Relaxed structures from a DFT study of O at the coincidence interface of Rh(111) with O-terminated α-quartz SiO2(0001)

They can include metastable forms and reference structures, such as a clean host or a free molecule. Learned potentials proposed many of the starting structures, and made any amorphous part.

A slab (O49Rh92Si20, net moment 5.7 μB), relaxed in r2SCAN with the first 25 atoms held:
161
Lattice="9.4058 2.3273 0 -6.7184 6.982 0 0 0 39.36" pbc="T T F"
Si 6.759 2.801 15.211
Si -1.368 5.138 15.159
Si 3.538 5.823 15.162
Si 2.086 1.313 15.308
O 3.373 4.377 15.846
O -1.417 3.805 16.044
O 6.399 4.162 15.973
O -1.533 6.417 16.189
O -4.511 6.906 16.183
O 1.36 2.375 16.344
O -0.164 8.589 16.314
O 3.611 6.901 16.414
Rh -2.983 6.443 17.659
Rh 3.714 4.147 17.835
Rh -0.254 1.803 17.93
Rh 5.121 1.808 17.916
Rh 1.062 4.144 17.946
Rh 6.403 4.155 17.924
Rh -0.327 6.392 17.92
Rh 5.032 6.444 17.935
Rh -5.687 6.505 17.917
Rh 1.053 8.769 17.938
Rh 2.431 1.874 18.037
Rh -1.655 4.065 17.965
Rh 2.333 6.461 17.959
O -1.006 1.521 6.525
O 3.759 2.568 6.522
O -4.149 4.899 6.541
O 0.38 6.106 6.5
O 3.199 3.74 7.471
O -4.702 6.046 7.521
O -0.066 7.269 7.522
O -1.516 2.644 7.56
Si 0.858 6.035 8.043
Si -0.59 1.413 8.086
Si 4.126 2.56 8.099
Si -3.802 4.83 8.12
O 2.368 6.278 8.492
O 0.897 1.687 8.587
O 5.585 2.907 8.636
O -2.351 5.136 8.695
O 3.457 1.51 9.123
O 8.157 2.641 9.066
O 0.23 5.002 9.106
O 4.897 6.104 9.116
Si 1.971 1.363 9.743
Si 6.692 2.544 9.748
Si 3.394 5.96 9.692
Si -1.22 4.814 9.791
O 3.217 4.478 10.316
O -4.934 6.851 10.32
O -0.267 8.047 10.334
O -1.295 3.298 10.352
O 3.126 7.01 10.893
O 1.787 2.401 10.976
O 6.607 3.579 10.986
O -1.407 5.823 11.042
Si -5.677 6.042 11.511
Si -2.098 2.58 11.568
Si 2.478 3.737 11.56
Si -0.884 7.244 11.598
O -3.244 3.576 12.082
O 1.358 4.685 12.22
O 2.532 9.228 12.166
O -2.123 8.01 12.3
O 3.555 3.382 12.709
O -4.617 5.714 12.673
O 0.301 7.035 12.678
O -1.087 2.246 12.791
Si -3.703 4.544 13.283
Si -0.312 0.957 13.398
Si 4.353 2.175 13.425
Si 1.046 5.783 13.368
O 5.796 2.666 13.923
O 1.147 1.295 13.987
O -2.452 5.267 13.986
O 2.384 6.27 14.119
O 4.922 5.984 14.36
O 0.097 5.159 14.496
O 8.267 2.674 14.642
O 3.553 1.639 14.726
Rh 5.074 3.373 20.046
Rh 7.771 3.382 20.047
Rh 1.031 5.691 20.044
Rh 1.056 1.028 20.119
Rh 3.757 1.04 20.053
Rh -3.015 3.373 20.058
Rh -0.314 3.373 20.117
Rh 2.403 3.379 20.121
Rh -4.314 5.7 20.072
Rh -1.672 5.695 20.06
Rh 3.727 5.69 20.124
Rh -0.295 8.009 20.128
Rh 2.405 8.038 20.058
Rh -1.639 2.573 22.275
Rh 1.048 2.578 22.288
Rh 3.739 2.572 22.263
Rh 6.426 2.577 22.284
Rh 9.106 2.57 22.256
Rh -2.987 4.918 22.257
Rh -0.307 4.899 22.289
Rh 2.389 4.909 22.283
Rh 5.079 4.902 22.267
Rh -4.327 7.228 22.268
Rh -1.629 7.231 22.289
Rh 1.04 7.223 22.279
Rh 3.732 7.227 22.297
Rh -0.296 1.8 24.47
Rh 2.395 1.801 24.478
Rh 5.079 1.803 24.479
Rh -1.651 4.126 24.473
Rh 1.046 4.13 24.475
Rh 3.736 4.124 24.468
Rh 6.419 4.129 24.466
Rh -5.67 6.454 24.471
Rh -2.987 6.454 24.471
Rh -0.295 6.451 24.484
Rh 2.394 6.457 24.478
Rh 5.076 6.453 24.477
Rh 1.05 8.784 24.476
Rh 1.044 1.031 26.666
Rh 3.733 1.013 26.661
Rh -2.981 3.354 26.669
Rh -0.295 3.35 26.678
Rh 2.388 3.358 26.675
Rh 5.073 3.35 26.681
Rh 7.766 3.355 26.669
Rh -4.323 5.678 26.688
Rh -1.624 5.685 26.667
Rh 1.047 5.69 26.683
Rh 3.736 5.68 26.684
Rh -0.303 8.02 26.679
Rh 2.394 8.014 26.675
Rh 9.105 2.575 28.848
Rh 2.394 4.907 28.844
Rh 5.079 4.905 28.845
Rh 3.737 7.233 28.849
Rh -1.644 2.588 28.853
Rh 1.059 2.576 28.853
Rh 3.739 2.587 28.875
Rh 6.422 2.575 28.859
Rh -2.994 4.904 28.873
Rh -0.302 4.911 28.857
Rh -4.318 7.237 28.852
Rh -1.64 7.234 28.862
Rh 1.057 7.225 28.878
Rh -0.295 1.803 31.006
Rh 2.396 1.821 31.011
Rh 5.08 1.897 31.038
Rh -1.658 4.129 31.014
Rh 1 4.095 31.008
Rh 6.478 4.107 31.009
Rh -3.065 6.41 31.034
Rh -0.214 6.411 31.039
Rh -5.679 6.518 31.006
Rh 1.062 8.774 31.013
Rh 3.735 4.112 31.101
Rh 2.377 6.465 31.102
Rh 5.093 6.465 31.103
O 3.738 5.679 32.311
Rh -1.644 7.231 32.865
